LDA gives orthorhombic Sn2AsBr (space group Pmn21, No. 31) (remark: doubtful: it includes the strain energy of another functional's geometry) an E_f of -0.40 eV/atom.

r2SCAN gives monoclinic LiSbSe2 (space group Cm, No. 8) (remark: doubtful: it includes the strain energy of another functional's geometry) an E_f of -0.71 eV/atom.

PBE gives monoclinic GeSiN2O (space group Cm, No. 8) an E_f of -1.08 eV/atom.

PBE predicts that tetragonal HfGe2TiO8 (space group I-4, No. 82) has an E_f of -2.37 eV/atom.

PBEsol predicts that rhombohedral CdInAlO4 (space group R3m, No. 160) has an E_f of -1.96 eV/atom.

SCAN gives ZrHf3O8 (space group C2/m) (remark: doubtful: it includes the strain energy of another functional's geometry) an E_f of -3.85 eV/atom.

r2SCAN predicts that monoclinic TaVO5 (space group P21/m, No. 11) has an E_f of -2.77 eV/atom.

LDA gives orthorhombic TaNb3As2Sb2 (space group Pmm2, No. 25) (remark: doubtful: it includes the strain energy of another functional's geometry) an E_f of -0.41 eV/atom.

PET-OMat-S (machine-learned potential) gives monoclinic Hf2Zr2Nb2C3N3 (space group Pm, No. 6) an E_f of -1.27 eV/atom.

PBE+D3(BJ) predicts that a sheet of SrHfTe6 (space group Amm2) (1 layer) has an E_f of -0.57 eV/atom.

PET-OMat-S (machine-learned potential) gives a 2D sheet of WReMoS6 an E_f of -0.73 eV/atom.

r2SCAN predicts that tetragonal CuAuSn (space group I4/mmm, No. 139) (remark: doubtful: it includes the strain energy of another functional's geometry) has an E_f of -0.06 eV/atom.

PBEsol gives monoclinic Al3GaPAs2Sb (space group Cm, No. 8) an E_f of -0.33 eV/atom.

optB88-vdW predicts that Cu3Au-type HfRh3 (remark: doubtful: it includes the strain energy of another functional's geometry) has an E_f of -0.77 eV/atom.

r2SCAN gives zinc-blende gallium(III) arsenide (remark: doubtful: it includes the strain energy of another functional's geometry) an E_f of -0.45 eV/atom. As measured, it has a formation enthalpy of -17 kcal/mol (298 K).

MACE-MPA-0 (machine-learned potential) predicts that monoclinic Pb2Cd2SSe3 (space group Pm, No. 6) has an E_f of -0.52 eV/atom.